Calculated properties

formula, theory, shortest Sn-O distance (centre to ligand) [Å], longest Sn-O distance (centre to ligand) [Å], intrinsic atomic orbital charge on the central Sn [e], Bader charge on the central Sn [e]
gaseous Sn(OMe)2, PBE0-D3(BJ), 1.964, 1.986, 0.96, 1.31